First-principles data

HSE06 on r²SCAN geometries predicts that an O atom (bonded to 1 In and 3 Zn; 3.19 Å from the defect) at an O vacancy holding one H (charge +1; as H on metal; the missing O was bonded to 4 Zn; nearest metals Zn at 1.9 Å, Zn at 2.0 Å, Zn at 2.0 Å, Zn at 3.0 Å and Zn at 3.5 Å) in amorphous In-Zn mixed oxide with a molar In-to-Zn ratio of 1:3 (remark: such values missed their lab check; a learned potential made the glass) has a ¹⁷O quadrupolar coupling constant C_Q of 2.33 MHz.
PBEsol on HSE06 geometries predicts that a defect pair of iron incorporated on the gallium sublattice and boron incorporated on the gallium sublattice (Fe_Ga–B_Ga) in hexagonal gallium nitride (charge 0, spin 5/2, about C1 symmetry, nucleus: Ga with 4 N at 1.94 to 1.95 Å, 3.22 Å from the atom with the most spin) (remark: the sign means little, as η is near 1) has a ⁶⁹Ga quadrupole coupling constant of -1.96 MHz.
r²SCAN-D4//ωB97X-D3(BJ) predicts that the homogeneous gas-phase protolytic reaction between Sn(CH₃)₃(OH) and H₂O producing Sn(CH₃)₂(OH)₂ and CH₄ has a reaction enthalpy ΔHr (298 K) of -62.8 kJ/mol.
DFT-r2SCAN predicts that cleavage on the (100) plane of CdTe (cadmium telluride) (F4̄3m) (cut between atomic planes 1.64 Å apart, with Te outermost on one side and Cd on the other) has an unrelaxed separation energy at an opening displacement of 1.05 Å of 0.906 J m⁻², an unrelaxed separation energy at an opening displacement of 1.4 Å of 1.325 J m⁻², an unrelaxed separation energy at an opening displacement of 1.9 Å of 1.776 J m⁻², an unrelaxed separation energy at an opening displacement of 2.6 Å of 2.070 J m⁻² and an unrelaxed separation energy at an opening displacement of 3.6 Å of 2.202 J m⁻².
DFT-HSE06 gives an O vacancy near the interface of orthorhombic HfO2(100) on amorphous SiO2 (3.3 Å into the amorphous SiO2 from interface 2, at a site bonded to 2 Si, Fermi level at the VBM of orthorhombic HfO2, against O2 molecules) (remark: one site in one model; not checked against measurements) a defect formation energy in charge state +2 of 2.40 eV, a defect formation energy in charge state +1 of 4.61 eV and a defect formation energy in charge state 0 of 5.45 eV.
HISS predicts that interstitial-type B defect near the boundary of non-crystalline Al₂O₃ on non-crystalline InGa₃Zn₂O₈ (1.4 Å into the amorphous InGa3Zn2O8 from interface 2, bonded to 4 O at charge +3, bonded to 1 Ga + 2 O at charge +1) (remark: one site in one model; includes a wider rearrangement of the stack; the defect moves or rebonds away from this site; not converged with the cell's size; an unsure charge correction; its depth differs with its charge; the same calculation in HSE06 missed its lab check) has a Hubbard U of the defect level, U_eff, with q = +2 as the middle charge state of -4.22 eV.
DFT-r2SCAN gives low-density amorphous InGaZnO₄ (mass density 5.53 g/cm³) containing an O_i defect (charge -1, with O bonded to Zn at 1.91 Å, Ga at 1.96 Å, Zn at 1.99 Å) (remark: a learned potential made the glass) a net Bader charge of that oxygen atom of -1.10 e.
r²SCAN+rVV10//rev-vdW-DF2 predicts that the splitting of surface-bound SiH₃Cl into adsorbed SiH₃ and one chlorine adatom on the silicon-terminated (112) face of tetragonal WSi₂ precovered with 16.9 fluorine atoms per square nanometer (1.24 nm² cell) (remark: the same calculation in rev-vdW-DF2 missed its lab check on clean surfaces' barriers; the surface itself rearranges; the layer rearranges into a higher form than its reference, and a lower one may exist; the layer has a lower arrangement that the search missed; may include a further rebuilding of the surface) has a reverse barrier height, Eb,rev, from products at infinite separation on the surface of 3.40 eV.